{"formula": "low-density a-InGaZnO4 model with ρ = 4.75 g·cm⁻³", "case": "O atom (bonded to 2 In, 1 Ga and 1 Zn; 2.59 Å from the defect) at an O vacancy (charge 0; the missing O was bonded to 3 In and 1 Ga; nearest metals In at 2.0 Å, Ga at 2.0 Å, In at 2.2 Å, In at 2.5 Å and Zn at 3.5 Å)", "xc": "HSE06 on r²SCAN geometries", "remark": "such values missed their lab check; a learned potential made the glass", "C_Q(¹⁷O) [MHz]": -2.16}
{"formula": "amorphous In-Zn oxide (In:Zn = 2:1)", "case": "O atom (bonded to 3 In and 1 Zn; 3.30 Å from the defect) at an O vacancy holding one H (charge +1; as H on metal; the missing O was bonded to 3 In and 1 Zn; nearest metals Zn at 2.2 Å, In at 2.2 Å, In at 2.3 Å, In at 2.3 Å and Zn at 3.4 Å)", "xc": "r²SCAN", "remark": "such values missed their lab check; a learned potential made the glass", "C_Q(¹⁷O) [MHz]": 2.74, "asymmetry ηQ of the quadrupole coupling tensor": 0.83}
{"formula": "amorphous indium gallium zinc oxide with an atomic ratio of In:Ga:Zn = 4:1:1", "case": "O atom (bonded to 1 In, 1 Ga and 1 Zn; to 2 In, 1 Ga and 1 Zn without the defect; 3.15 Å from the defect) at an O vacancy (charge 0; the missing O was bonded to 2 In, 1 Ga and 1 Zn; nearest metals Ga at 1.3 Å, In at 2.0 Å, In at 2.4 Å, Zn at 2.5 Å and In at 3.5 Å)", "xc": "LAK on r²SCAN geometries", "remark": "such values missed their lab check; a learned potential made the glass", "C_Q(¹⁷O) [MHz]": 3.64}
{"formula": "amorphous indium gallium zinc oxide with an atomic ratio of In:Ga:Zn = 1:3:6", "case": "O atom (bonded to 1 In, 1 Ga and 1 Zn; 2.43 Å from the defect) at interstitial H (charge -1; as a hydroxyl; nearest metals Zn at 2.5 Å, Ga at 2.5 Å, In at 2.6 Å, Zn at 2.6 Å and Zn at 2.9 Å)", "xc": "LAK on r²SCAN geometries", "remark": "such values missed their lab check; a learned potential made the glass; metals trap two of the electrons, and in HSE06 such forms are almost never as stable as charge +1; includes a lasting rearrangement of the glass", "C_Q(¹⁷O) [MHz]": 4.26}
{"formula": "amorphous indium gallium zinc oxide with an atomic ratio of In:Ga:Zn = 1:4:1", "case": "O atom (bonded to 2 In and 1 Ga; 3.01 Å from the defect) at an O vacancy holding one H (charge +1; as H on metal; the missing O was bonded to 1 In and 2 Ga; nearest metals Zn at 2.0 Å, In at 2.3 Å, Ga at 2.7 Å, Ga at 3.1 Å and Ga at 3.4 Å)", "xc": "HSE06 on r²SCAN geometries", "remark": "such values missed their lab check; a learned potential made the glass; includes a lasting rearrangement of the glass", "C_Q(¹⁷O) [MHz]": 5.58}
{"formula": "amorphous In-Zn mixed oxide with a molar In-to-Zn ratio of 1:1", "case": "O atom (bonded to 3 In and 1 Zn; 3.84 Å from the defect) at an O vacancy holding one H (charge +1; as H on metal; the missing O was bonded to 4 In; nearest metals In at 2.1 Å, In at 2.2 Å, In at 2.8 Å, Zn at 3.2 Å and In at 3.2 Å)", "xc": "LAK on r²SCAN geometries", "remark": "such values missed their lab check; a learned potential made the glass; includes a lasting rearrangement of the glass", "C_Q(¹⁷O) [MHz]": -2.95}
{"formula": "amorphous Ga2O3 (a-Ga2O3)", "case": "O atom (bonded to 3 Ga; 2.64 Å from the defect) at interstitial H (charge -1; as H on metal; nearest metals Ga at 1.5 Å, Ga at 3.0 Å, Ga at 3.1 Å, Ga at 3.1 Å and Ga at 3.2 Å)", "xc": "HSE06 on r²SCAN geometries", "remark": "such values missed their lab check; a learned potential made the glass; usually not the lowest form at this charge", "C_Q(¹⁷O) [MHz]": 6.53}
{"formula": "amorphous In-Zn mixed oxide with a molar In-to-Zn ratio of 1:3", "case": "O atom (bonded to 1 In and 3 Zn; to 1 In and 4 Zn without the defect; 3.76 Å from the defect) at interstitial H (charge -1; as a hydroxyl; nearest metals Zn at 2.3 Å, Zn at 2.4 Å, In at 2.7 Å, Zn at 2.7 Å and Zn at 2.8 Å)", "xc": "LAK on r²SCAN geometries", "remark": "such values missed their lab check; a learned potential made the glass; it may ionize in a larger cell; metals trap two of the electrons, and in HSE06 such forms are almost never as stable as charge +1; the sign means little, as η is near 1", "C_Q(¹⁷O) [MHz]": 2.95}
{"formula": "amorphous indium gallium zinc oxide with an atomic ratio of In:Ga:Zn = 1:3:2", "case": "O atom (bonded to 1 In, 1 Ga and 2 Zn; 3.61 Å from the defect) at an O vacancy holding two H (charge 0; as two H on metals; the missing O was bonded to 1 Ga and 3 Zn; nearest metals Ga at 1.8 Å, Zn at 2.0 Å, Zn at 2.2 Å, Zn at 2.2 Å and Ga at 3.0 Å)", "xc": "r²SCAN", "remark": "such values missed their lab check; a learned potential made the glass", "C_Q(¹⁷O) [MHz]": -1.85, "asymmetry ηQ of the quadrupole coupling tensor": 0.39}
{"formula": "amorphous indium gallium zinc oxide with an atomic ratio of In:Ga:Zn = 3:1:2", "case": "O atom (neighbours Ga at 1.87 Å (which has 4 O), In at 2.21 Å (5 O), In at 2.34 Å (5 O), In at 2.52 Å (6 O); 2.53 Å from the defect) at an O vacancy holding one H (charge +1; as H on metal; the missing O was bonded to 2 In, 1 Ga and 1 Zn; nearest metals Zn at 2.0 Å, In at 2.1 Å, Ga at 2.3 Å, In at 2.5 Å and Zn at 3.2 Å)", "xc": "LAK on r²SCAN geometries", "remark": "such values missed their lab check; a learned potential made the glass", "C_Q(¹⁷O) [MHz]": -2.19, "asymmetry ηQ of the quadrupole coupling tensor": 0.54}
{"formula": "amorphous indium gallium zinc oxide with an atomic ratio of In:Ga:Zn = 4:2:3", "case": "O atom (bonded to 2 In and 2 Zn; 3.57 Å from the defect) at an O vacancy holding two H (charge +2; as one H on metal and a hydroxyl; the missing O was bonded to 4 In; nearest metals In at 2.1 Å, In at 2.3 Å, In at 2.6 Å, In at 2.6 Å and In at 3.3 Å)", "xc": "r²SCAN", "remark": "such values missed their lab check; a learned potential made the glass", "C_Q(¹⁷O) [MHz]": -4.30, "asymmetry ηQ of the quadrupole coupling tensor": 0.83}
{"formula": "amorphous indium gallium zinc oxide with an atomic ratio of In:Ga:Zn = 5:1:3", "case": "O atom (bonded to 3 In and 1 Zn; to 2 In and 1 Zn without the defect; 3.32 Å from the defect) at an O vacancy (charge 0; the missing O was bonded to 4 In; nearest metals In at 1.7 Å, In at 1.9 Å, In at 2.1 Å, In at 2.6 Å and Zn at 3.2 Å)", "xc": "r²SCAN", "remark": "such values missed their lab check; a learned potential made the glass; it may ionize in a larger cell", "C_Q(¹⁷O) [MHz]": -2.70, "asymmetry ηQ of the quadrupole coupling tensor": 0.61}
{"formula": "amorphous indium gallium zinc oxide with an atomic ratio of In:Ga:Zn = 3:2:1", "case": "O atom (bonded to 3 In and 1 Ga at 1.94 to 2.28 Å), quenched structure 2, no defects", "xc": "r²SCAN", "remark": "such values missed their lab check; a learned potential made the glass", "C_Q(¹⁷O) [MHz]": -2.63, "asymmetry ηQ of the quadrupole coupling tensor": 0.67}
{"formula": "amorphous Ga-Zn mixed oxide with a molar Ga-to-Zn ratio of 2:1", "case": "O atom (bonded to 2 Ga and 1 Zn; 3.96 Å from the defect) at interstitial H (charge -1; as a hydroxyl; nearest metals Ga at 2.4 Å, Zn at 2.4 Å, Ga at 2.7 Å, Ga at 2.9 Å and Ga at 2.9 Å)", "xc": "r²SCAN", "remark": "such values missed their lab check; a learned potential made the glass; metals trap two of the electrons, and in HSE06 such forms are almost never as stable as charge +1; includes a lasting rearrangement of the glass", "C_Q(¹⁷O) [MHz]": 3.65, "asymmetry ηQ of the quadrupole coupling tensor": 0.55}
{"formula": "amorphous In-Zn oxide (In:Zn = 5:1)", "case": "O atom (bonded to 2 In and 2 Zn at 1.98 to 2.34 Å), defect-free, quenched sample 1", "xc": "LAK on r²SCAN geometries", "remark": "such values missed their lab check; a learned potential made the glass", "C_Q(¹⁷O) [MHz]": 2.66}
{"formula": "amorphous In-Ga mixed oxide with a molar In-to-Ga ratio of 3:1", "case": "O atom (bonded to 3 In and 1 Ga; 3.76 Å from the defect) at an O vacancy (charge +2; the missing O was bonded to 3 In; nearest metals In at 2.2 Å, In at 2.3 Å, In at 2.3 Å, In at 3.6 Å and In at 3.6 Å)", "xc": "LAK on r²SCAN geometries", "remark": "such values missed their lab check; a learned potential made the glass", "C_Q(¹⁷O) [MHz]": 2.17}